AgInO(AsO4) [Pnma], no spin
functional: r2SCAN+rVV10
crystal density: 5.79 g/cc
cohesion energy: 4.12 eV per atom
density of states at the Fermi energy: 0.315 per eV per atom

ScGeO2(BO3) [P21/c]
functional: DFT-r2SCAN
crystal density: 4.46 g/cc
energy above the convex hull of competing phases: 29 meV/atom

BiMoO3 [R3c]
functional: r2SCAN+U
crystal density: 8.57 g/cc
energy above the convex hull of competing phases: 73 meV/atom

OsSbO5 [P2_1/c]
functional: r2SCAN+rVV10
crystal density: 8.39 g/cc
cohesion energy: 4.95 eV per atom
density of states at the Fermi energy: 0.035 per eV per atom

FeNbO2F4 [Pc]
functional: r2SCAN+U+rVV10
crystal density: 4.04 g/cc
energy above the convex hull of competing phases: 20 meV/atom

CoIr2S5 [Pmn2_1]
functional: r2SCAN+rVV10
crystal density: 7.50 g/cc
energy above the convex hull of competing phases: 41 meV/atom
cohesion energy: 4.94 eV per atom
density of states at the Fermi energy: 0.12 per eV per atom

Co3AsP [P4/nmm]
functional: r2SCAN+rVV10
crystal density: 6.94 g/cc
energy above the convex hull of competing phases: 144 meV/atom
cohesion energy: 4.54 eV per atom
density of states at the Fermi energy: 0.57 per eV per atom

Ag2InAlO4 [P3]
functional: DFT-r2SCAN
crystal density: 6.79 g/cc
energy above the convex hull of competing phases: 55 meV/atom
cohesion energy: 4.54 eV per atom
density of states at the Fermi energy: 0.10 per eV per atom

Zr2TiO6 [Pbcn]
functional: DFT-r2SCAN
crystal density: 5.51 g/cc
energy above the convex hull of competing phases: 15 meV/atom
cohesion energy: 7.27 eV per atom

Mg2Cr5C3 [P21/m]
functional: DFT-r2SCAN
crystal density: 4.94 g/cc
energy above the convex hull of competing phases: 61 meV/atom
cohesion energy: 4.31 eV per atom
density of states at the Fermi energy: 0.45 per eV per atom

Be2PCl [I-42d]
functional: DFT-r2SCAN
crystal density: 2.18 g/cc
energy above the convex hull of competing phases: 155 meV/atom
cohesion energy: 3.74 eV per atom

ZrMo2O5 [Pm-3n]
functional: DFT-r2SCAN
crystal density: 6.24 g/cc
energy above the convex hull of competing phases: 160 meV/atom
cohesion energy: 6.32 eV per atom
density of states at the Fermi energy: 0.30 per eV per atom

CsTl2Fe3O6 [P321]
functional: r2SCAN+rVV10
crystal density: 6.73 g/cc
energy above the convex hull of competing phases: 23 meV/atom
cohesion energy: 4.62 eV per atom

ReRuIr2 [P-6m2]
functional: DFT-r2SCAN
crystal density: 19.77 g/cc
energy above the convex hull of competing phases: 65 meV/atom
cohesion energy: 7.15 eV per atom
density of states at the Fermi energy: 0.69 per eV per atom

As2TeS2 [R-3m]
functional: r2SCAN+rVV10
crystal density: 4.96 g/cc
energy above the convex hull of competing phases: 177 meV/atom
cohesion energy: 2.91 eV per atom

NaTh2B3N6 [P-1]
functional: r2SCAN+rVV10
crystal density: 6.98 g/cc
cohesion energy: 6.58 eV per atom